trigonal intermetallic Pt7Ni2 (P-31m), (11-20) biaxial strain, ε = +1.6%; SevenNet-0 (machine-learned potential); energy relative to the unstrained cell 6.099 meV/atom; mean in-plane stress, positive in tension 4.037 GPa
tetragonal AgGaSnO4 (silver gallium tin oxide) (I-4); r2SCAN+D3(BJ); volume 16 Å³ per atom
tetragonal intermetallic FePdPt2 (P4/mmm), uniaxially strained by +1.5% along [110], zero transverse strain; DFT-HSE06; lowest optical phonon at the zone centre (negative if imaginary) 109.8 cm⁻¹
WC-type WN, +0.75% [0001]/[1-100] shear strain; WC; density of states within about 0.2 eV of the Fermi level 0.505 states/eV per atom; mean Fermi velocity 7.203 10⁵ m/s
hexagonal intermetallic Ti5Nb (P6/mmm); PET-OMat-S (machine-learned potential); formation energy 0.0 eV per atom
hexagonal intermetallic TiCu2 (P6/mmm); EAM (force field) (remark: without LO-TO splitting); highest zone-center phonon 238 cm⁻¹
TaB (Cmcm), +3% shear strain between [100] and [010]; DFT-HSE06; lowest optical phonon at the zone centre (negative if imaginary) 165.5 cm⁻¹
Hf4MoPd (P4/mmm); MACE-MPA-0 (machine-learned potential); elastic constant C44 48.73 GPa; Poisson's ratio (Hill average) 0.358; longitudinal speed of sound in a polycrystal 3.816 km/s; transverse speed of sound in a polycrystal 1.792 km/s; elastic Debye temperature 222.5 K